First-principles data

r²SCAN predicts that BaGaPd [No. 198] has a ρ<sub>calc</sub> of 6.36 g/cm3, an energy above the lowest-energy combination of other phases of -33 meV/atom, an atomisation energy per atom of 3.70 eV atom⁻¹ and an electronic density of states at the Fermi level N(E<sub>F</sub>) of 0.64 per eV per atom. r²SCAN gives Ir<sub>2</sub>Ni<sub>2</sub>Os [No. 12] a ρ<sub>calc</sub> of 18.02 g/cm3, an atomisation energy per atom of 6.29 eV atom⁻¹ and an electronic density of states at the Fermi level N(E<sub>F</sub>) of 0.93 per eV per atom. r2SCAN+rVV10 predicts that BaBiO2I [Cmcm] has a ρ<sub>calc</sub> of 6.76 g/cm3, an energy above the lowest-energy combination of other phases of -82 meV/atom and an atomisation energy per atom of 4.45 eV atom⁻¹. r2SCAN+rVV10 predicts that O<sub>5</sub>PV [No. 85] has a ρ<sub>calc</sub> of 3.41 g/cm3, an energy above the lowest-energy combination of other phases of 21 meV/atom and an atomisation energy per atom of 5.70 eV atom⁻¹. r2SCAN+rVV10 predicts that Rb3Ag3As2 [R-3m] has a ρ<sub>calc</sub> of 5.20 g/cm3, an energy above the lowest-energy combination of other phases of -40 meV/atom and an atomisation energy per atom of 2.68 eV atom⁻¹. r²SCAN gives chalcopyrite N<sub>2</sub>NaP a ρ<sub>calc</sub> of 3.17 g/cm3, an energy above the lowest-energy combination of other phases of -210 meV/atom and an atomisation energy per atom of 4.31 eV atom⁻¹. r²SCAN gives As<sub>2</sub>BaSi [No. 12] a ρ<sub>calc</sub> of 4.63 g/cm3 and an atomisation energy per atom of 3.89 eV atom⁻¹. r2SCAN+rVV10 gives AgIn5S8 [F-43m] a ρ<sub>calc</sub> of 4.90 g/cm3, an energy above the lowest-energy combination of other phases of -21 meV/atom and an atomisation energy per atom of 3.66 eV atom⁻¹. Experiment gives Ag0.5In2.5S4 (alloy, spinel, Fd-3m) a density of 4.92 g/cm³ (X-ray density).